DFT results

| compound | system | method | remark | slab deformation energy [eV] | distortion energy of the adsorbate, E_dist,ads [eV] | E_int between the deformed adsorbate and surface [eV] | E_c^nl contribution to E_ads [eV] | ΔE_ZPE on adsorption [eV] | highest harmonic wavenumber of the adsorbate [cm⁻¹] |
|---|---|---|---|---|---|---|---|---|---|
| SiH2Cl2 on bare La2O3(0001) in its hexagonal polymorph | molecular adsorbate, areal density 0.83 nm⁻² | r2SCAN+rVV10 | at best metastable, as a reacted form is lower in r2SCAN+rVV10 | 0.42 | 1.39 | -3.15 | -0.30 | 0.03 | 2007 |